DFT results

Compound, Symmetry, Case, Method, Remark, Substitution energy [eV]
triclinic BiO2, P-1, "scandium at the bismuth position (6-fold site), 1 in 12", HSE06, doubtful: this method may have relaxed the cell to another structure than the given one, -3.15
cubic AlCoMn2, F-43m, "mercury at the aluminum position, 1 in 8", BEEF-vdW, doubtful: it includes the strain energy of another functional's geometry, 2.18
MoPd12Sn3, P4/mmm, "Sb substituting for Sn (site 1 of 2), 1 in 6", PET-OMat-S (machine-learned potential), -, 0.55
L12 SnNi3, Pm-3m, "zirconium at the tin position, 1 in 8", PBEsol, -, -0.93
trigonal Ga3InAs3Sb, P3m1, "germanium at the gallium position (next to 1 As and 3 Sb), 1 in 12", mBEEF, doubtful: it includes the strain energy of another functional's geometry, 1.07
monoclinic AuKRbP, P21/m, "lead at the gold position, 1 in 8", PET-MAD-S 1.6 (machine-learned potential), -, 1.51
hexagonal PdLaAs, P63/mmc, "antimony at the arsenic position, 1 in 8", PBEsol, -, 0.54
C15 LaRh2, Fd-3m, "Ni substituting for Rh, 1 in 16", MACE-MPA-0 (machine-learned potential), -, 0.33
tetragonal InZnAg2, I4/mmm, "copper at the silver position, 1 in 16", r²SCAN, -, 0.19
In5GaP2Sb4, Pmm2, "Sn substituting for In (site 4 of 5), 1 in 10", rMS-RPBEl, doubtful: it includes the strain energy of another functional's geometry, 0.58
tetradymite-type Sb2SeTe2, R-3m, "Ge substituting for Sb, 1 in 14", LDA, doubtful: it includes the strain energy of another functional's geometry, 0.32
orthorhombic Ta3N5, Cmcm, "tin at the tantalum position (site 2 of 2), 1 in 18", HSE06, doubtful: it includes the strain energy of another functional's geometry, 6.57